Formula	Symmetry	System	Theory	Remark	Result
(112̄0)-oriented MgGa surface	P6̄m2, No. 187	film thickness 7.9 Å	DFT-HSE06	-	WF 3.10 eV
In₃AlSbP₂As	Ima2, No. 46	-	vdW-DF3-opt2	doubtful: it includes the strain energy of another functional's geometry	formation enthalpy -0.19 eV/atom